Within r²SCAN+rVV10, a free-standing (100) film of 8 cation layers cut from tetragonal (P42/nmc) Hf0.5Zr0.5O2 (indexed on a 3.6 × 3.6 × 5.2 Å cell, Hf and Zr in alternate planes, with 3 HCl taken up on each face per 37 Å² cell) (remark: not checked against measurements; some molecules are loosely bound and turn easily; sensitive to the arrangement of H; the k-mesh can miss a band edge) is found to have an electron affinity measured from the bulk EC to the mean of the two surface vacuum levels of 3.69 eV.